Calculations on an O atom (bonded to 2 Ga and 1 Zn; 3.17 Å from the defect) at interstitial H (charge -1; as H on metal; nearest metals Zn at 1.6 Å, Ga at 2.1 Å, Ga at 2.4 Å, Zn at 3.0 Å and Zn at 3.1 Å) in amorphous Ga-Zn oxide (Ga:Zn = 1:1) with r2SCAN (remark: such values missed their lab check; a learned potential made the glass; usually not the lowest form at this charge) yield a quadrupole coupling C_Q of ¹⁷O of 5.61 MHz and a field-gradient asymmetry η of 0.38. With LAK on r2SCAN geometries, we obtain for an O atom (bonded to 2 In and 2 Zn; 3.61 Å from the defect) at interstitial H (charge +1; as a hydroxyl; nearest metals Ga at 2.2 Å, Zn at 2.4 Å, Zn at 2.6 Å, Ga at 2.9 Å and In at 2.9 Å) in amorphous oxide with a metal composition of In:Ga:Zn = 2:1:3 (remark: such values missed their lab check; a learned potential made the glass) a quadrupole coupling C_Q of ¹⁷O of 2.97 MHz. Calculations on an O atom (bonded to 4 In at 2.11 to 2.28 Å) (the higher in coupling of 2 such) in amorphous indium-zinc oxide (2:1 In:Zn) (no defects, quench #4) with r2SCAN with semicore states (remark: such values missed their lab check; a learned potential made the glass) yield a quadrupole coupling C_Q of ¹⁷O of 1.94 MHz. With HSE06 on r2SCAN geometries, we obtain for an O atom (of a hydroxyl; neighbours Ga at 1.88 Å (which has 4 O), In at 2.15 Å (6 O); H at 0.975 Å; 0.98 Å from the defect) at interstitial H (charge +1; as a hydroxyl; nearest metals Ga at 2.4 Å, Ga at 2.6 Å, In at 2.7 Å, Ga at 2.8 Å and Ga at 3.0 Å) in amorphous In-Ga-Zn oxide (In:Ga:Zn = 2:3:1) (remark: such values missed their lab check; a learned potential made the glass; the sign means little, as η is near 1) a quadrupole coupling C_Q of ¹⁷O of 6.46 MHz and a field-gradient asymmetry η of 0.84. With r2SCAN with semicore states, we obtain for an O atom (bonded to 2 In and 1 Ga at 1.90 to 2.30 Å) in amorphous indium-gallium oxide (2:1 In:Ga) (no defects, quench #7) (remark: such values missed their lab check; a learned potential made the glass; the sign means little, as η is near 1) a quadrupole coupling C_Q of ¹⁷O of -3.40 MHz. With HSE06 on r2SCAN geometries, we obtain for an O atom (bonded to 1 Ga and 3 Zn; 3.27 Å from the defect) at an O vacancy holding one H (charge -1; as H on metal; the missing O was bonded to 1 Ga and 2 Zn; nearest metals Ga at 1.6 Å, Zn at 1.7 Å, Zn at 2.3 Å, Zn at 3.1 Å and Zn at 3.2 Å) in amorphous oxide with a metal composition of In:Ga:Zn = 1:1:4 (remark: such values missed their lab check; a learned potential made the glass; metals trap two of the electrons, and in HSE06 such forms are almost never as stable as charge +1) a quadrupole coupling C_Q of ¹⁷O of -3.32 MHz. Calculations on an O atom (bonded to 1 Ga and 2 Zn at 1.85 to 1.97 Å) (the lower in coupling of 2 such) in amorphous oxide with a metal composition of In:Ga:Zn = 1:3:6 (no defects, quench #6) with LAK on r2SCAN geometries (remark: such values missed their lab check; a learned potential made the glass) yield a quadrupole coupling C_Q of ¹⁷O of 3.43 MHz. With HSE06 on r2SCAN geometries, we obtain for an O atom (bonded to 4 In; 3.23 Å from the defect) at an O vacancy with one H 2.1 Å away (charge -1; as H on metal; the missing O was bonded to 2 In and 1 Ga; the metals nearest to the vacant site are Ga at 1.6 Å, In at 2.0 Å, In at 2.2 Å, In at 3.7 Å and Ga at 3.7 Å) in amorphous In-Ga oxide (In:Ga = 1:1) (remark: such values missed their lab check; a learned potential made the glass; it may ionize in a larger cell; metals trap two of the electrons, and in HSE06 such forms are almost never as stable as charge +1) a quadrupole coupling C_Q of ¹⁷O of -1.84 MHz. Calculations on an O atom (bonded to 2 Ga and 1 Zn; to 2 Ga and 2 Zn without the defect; 2.45 Å from the defect) at an O vacancy holding two H (charge +2; as one H on metal and a hydroxyl; the missing O was bonded to 1 In, 2 Ga and 1 Zn; nearest metals Ga at 1.7 Å, Zn at 2.0 Å, In at 2.2 Å, Ga at 2.9 Å and In at 3.8 Å) in amorphous oxide with a metal composition of In:Ga:Zn = 2:1:1 with r2SCAN (remark: such values missed their lab check; a learned potential made the glass) yield a quadrupole coupling C_Q of ¹⁷O of 4.90 MHz and a field-gradient asymmetry η of 0.48. With r2SCAN with semicore states, we obtain for an O atom (bonded to 2 Ga and 1 Zn at 1.80 to 1.98 Å) in amorphous Ga-Zn oxide (Ga:Zn = 1:2) (defect-free, quenched sample 3) (remark: such values missed their lab check; a learned potential made the glass) a quadrupole coupling C_Q of ¹⁷O of 4.33 MHz. Calculations on an O atom (bonded to 3 Ga; 3.39 Å from the defect) at interstitial H (charge -1; as a hydroxyl; nearest metals Zn at 2.5 Å, Ga at 2.5 Å, Ga at 2.5 Å, Ga at 2.6 Å and Ga at 2.8 Å) in amorphous Ga-Zn oxide (Ga:Zn = 5:1) with r2SCAN (remark: such values missed their lab check; a learned potential made the glass; metals trap two of the electrons; includes a lasting rearrangement of the glass) yield a quadrupole coupling C_Q of ¹⁷O of 5.79 MHz and a field-gradient asymmetry η of 0.38. Calculations on an O atom (bonded to 1 In and 3 Zn; 3.02 Å from the defect) at an O vacancy with one H 3.4 Å away (charge -1; as H on metal; the missing O was bonded to 3 In and 1 Zn; the metals nearest to the vacant site are In at 1.7 Å, Zn at 2.0 Å, Zn at 2.2 Å, Zn at 2.7 Å and Zn at 3.0 Å) in amorphous In-Zn oxide (In:Zn = 1:3) with r2SCAN (remark: such values missed their lab check; a learned potential made the glass; it may ionize in a larger cell; metals trap two of the electrons, and in HSE06 such forms are almost never as stable as charge +1) yield a quadrupole coupling C_Q of ¹⁷O of -2.36 MHz and a field-gradient asymmetry η of 0.34.